When a nearest-neighbor $\mathrm{H_{i}}$–$\mathrm{Sc_{Hf}}$ pair in ordered Hf$_{0.5}$Zr$_{0.5}$O$_{2}$ in Pc (C1-symmetric defect in the -2 charge state, polar orthorhombic host with alternating hafnium and zirconium (001) planes) is calculated with r2SCAN, the bond length r(H–Zr) in the defect centre is 1.957 Å and the total spin moment m$_{spin}$ is 0 Bohr magnetons.
When a nearest-neighbor $\mathrm{H_{i}}$–$\mathrm{Cl_{O}}$ pair in baddeleyite (zirconium(IV) oxide) (q = 0, 3-coordinate O site, point group C1) is calculated with PBEsol at r2SCAN's lattice, the shortest H–Zr bond length at the defect (72-site supercell, single k-point) is 1.967 Å.